Calculated properties

Q: What does r²SCAN give for Zr substituting for Ti (3-fold site) in Hf2Ti3N4 (space group P-3m1) (1 in 12)?
A: The lattice parameter a is 3.110 Å, the unit-cell parameter c is 12.49 Å, the average of the 3 shortest interatomic distances from the doping site is 2.251 Å and the change in average atomic volume is 1.365 %.

Q: What does r²SCAN give for the point defect Rb_Sr (6-fold site) in palmierite-type strontium orthovanadate (substituted fraction x = 1/12)?
A: The lattice parameter a is 5.630 Å, the unit-cell parameter c is 20.22 Å, the average of the 6 shortest interatomic distances from the doping site is 2.770 Å and the change in average atomic volume is 1.235 %.

Q: What does r²SCAN give for Ni substituting for Pt (site 1 of 4) in Mg2ZrPt9 (space group P4/mmm) (1 in 18)?
A: The lattice parameter a is 3.954 Å, the unit-cell parameter c is 11.79 Å, the average of the 12 shortest interatomic distances from the doping site is 2.782 Å and the change in average atomic volume is -1.040 %.

Q: What does r²SCAN give for Pb2Sn2SSe3 (space group No. 12)?
A: The lattice parameter a is 7.414 Å, the cell parameter along the b axis is 4.278 Å, the unit-cell parameter c is 14.20 Å, the crystallographic density Dx is 6.896 g/cm3, the average nearest-neighbor distance ⟨dNN⟩ is 3.006 Å and the average distance between Se and its 6 nearest neighbours is 3.037 Å.

Q: What does r²SCAN give for the point defect Cr_Mo in sodium hexachloromolybdate(III) (Na3MoCl6) (space group No. 163) (substituted fraction x = 1/4)?
A: The lattice parameter a is 6.835 Å, the unit-cell parameter c is 12.22 Å, the average of the 6 shortest interatomic distances from the doping site is 2.370 Å and the change in average atomic volume is -0.854 %.

Task: estimate the HSE result for vanadium at the Si position in lutetium pyrosilicate (Lu2Si2O7) (space group No. 12) (substituted fraction x = 1/6).
Answer: lattice parameter a 6.740 Å, cell parameter along the b axis 8.910 Å, unit-cell parameter c 4.807 Å, average of the 4 shortest interatomic distances from the doping site 1.773 Å and change in average atomic volume 1.710 %

Q: What does GGA-PBEsol give for the point defect Ce_Y (site 3 of 4) in Ba3Y4O9 (space group No. 146) (substituted fraction x = 1/8)?
A: The lattice parameter a is 6.064 Å, the unit-cell parameter c is 25.41 Å, the average of the 6 shortest interatomic distances from the doping site is 2.359 Å and the change in average atomic volume is 1.017 %.

Q: What does r²SCAN give for Mg6In2N (space group No. 225)?
A: The lattice parameter a is 8.836 Å.

Task: estimate the r²SCAN result for the point defect In_Pd (next to 6 Pd and 8 Sc) in Sc4RhPd3 (space group No. 123) (substituted fraction x = 1/12).
Answer: lattice parameter a 3.255 Å, unit-cell parameter c 13.44 Å, average of the 14 shortest interatomic distances from the doping site 3.090 Å and change in average atomic volume 1.505 %

Q: What does GGA-PBEsol give for the point defect Ru_Rh in CeRhIn5 (space group No. 123) (substituted fraction x = 1/4)?
A: The lattice parameter a is 4.629 Å, the unit-cell parameter c is 7.436 Å, the average of the 8 shortest interatomic distances from the doping site is 2.734 Å and the change in average atomic volume is 0.040 %.

Q: What does r²SCAN give for the point defect Bi_Mg in trirutile-type magnesium tantalate (substituted fraction x = 1/4)?
A: The lattice parameter a is 4.788 Å, the unit-cell parameter c is 9.349 Å, the average of the 6 shortest interatomic distances from the doping site is 2.276 Å and the change in average atomic volume is 4.500 %.

Q: What does r²SCAN+rVV10 give for TaCo2Te3 (space group No. 11)?
A: The lattice parameter a is 7.585 Å, the cell parameter along the b axis is 3.744 Å, the unit-cell parameter c is 10.26 Å, the crystallographic density Dx is 8.209 g/cm3, the average nearest-neighbor distance ⟨dNN⟩ is 2.562 Å and the lattice angle β of the conventional cell is 108.8 degrees.

Task: estimate the r²SCAN result for Ru2Rh9Pt (space group No. 123).
Answer: lattice parameter a 3.803 Å and unit-cell parameter c 11.46 Å

Q: What does r²SCAN give for Ca2Al3 (space group No. 43)?
A: The lattice parameter a is 10.18 Å, the cell parameter along the b axis is 15.76 Å, the unit-cell parameter c is 6.102 Å, the crystallographic density Dx is 2.187 g/cm3, the average nearest-neighbor distance ⟨dNN⟩ is 2.853 Å and the shortest interatomic distance is 2.660 Å.

Task: estimate the r²SCAN+rVV10 result for TiMo2Se6 (space group P3m1).
Answer: lattice parameter a 3.364 Å and unit-cell parameter c 19.34 Å

Q: What does r²SCAN give for the point defect In_Mg (13-fold site) in Mg6YAg4 (space group No. 187) (substituted fraction x = 1/18)?
A: The lattice parameter a is 8.596 Å, the unit-cell parameter c is 3.662 Å, the average of the 13 shortest interatomic distances from the doping site is 3.191 Å and the change in average atomic volume is 0.200 %.

Q: What does r²SCAN give for RhAl2 (space group No. 139)?
A: The lattice parameter a is 3.174 Å, the unit-cell parameter c is 8.303 Å, the crystallographic density Dx is 6.229 g/cm3, the average nearest-neighbor distance ⟨dNN⟩ is 2.607 Å and the average distance between Rh and its 14 nearest neighbours is 2.800 Å.

Task: estimate the r²SCAN result for the point defect Al_Zn (site 2 of 4) in MgHgZn4Te6 (space group No. 156) (6.25% Al-doped).
Answer: lattice parameter a 4.412 Å, unit-cell parameter c 21.89 Å, average of the 4 shortest interatomic distances from the doping site 2.680 Å and change in average atomic volume 0.697 %

Task: estimate the r²SCAN result for MoPt2-type WPt2.
Answer: lattice parameter a 2.771 Å, cell parameter along the b axis 3.958 Å, unit-cell parameter c 8.298 Å, crystallographic density Dx 20.95 g/cm3, average nearest-neighbor distance ⟨dNN⟩ 2.729 Å and shortest interatomic distance 2.708 Å

Task: estimate the r²SCAN result for the point defect Ru_Ag in delafossite silver indium oxide (substituted fraction x = 1/7).
Answer: lattice parameter a 3.282 Å, unit-cell parameter c 18.95 Å, average of the 2 shortest interatomic distances from the doping site 1.988 Å and change in average atomic volume -0.115 %

Q: What does HSE give for BaCuBiTe3 (space group P21/m)?
A: The lattice parameter a is 9.560 Å, the cell parameter along the b axis is 4.468 Å, the unit-cell parameter c is 9.788 Å, the crystallographic density Dx is 6.476 g/cm3, the average nearest-neighbor distance ⟨dNN⟩ is 2.959 Å and the lattice angle β of the conventional cell is 103.5 degrees.

Task: estimate the HSE06+D3 result for ordered HfS0.5Se1.5 (space group No. 10).
Answer: lattice parameter a 6.296 Å, cell parameter along the b axis 3.706 Å, unit-cell parameter c 12.83 Å, crystallographic density Dx 6.946 g/cm3, average nearest-neighbor distance ⟨dNN⟩ 2.604 Å and lattice angle β of the conventional cell 90.16 degrees

Q: What does r²SCAN give for Hf substituting for Ca in CaFe2Ni3 (space group P6/mmm) (1 in 6)?
A: The lattice parameter a is 5.029 Å, the unit-cell parameter c is 3.830 Å, the average of the 18 shortest interatomic distances from the doping site is 3.028 Å and the change in average atomic volume is -1.407 %.

Q: What does r²SCAN give for H substituting for O (4-fold site) in In2Ge2O7 (space group Fd-3m) (1 in 28)?
A: The lattice parameter a is 9.759 Å, the average of the 4 shortest interatomic distances from the doping site is 2.121 Å and the change in average atomic volume is 0.642 %.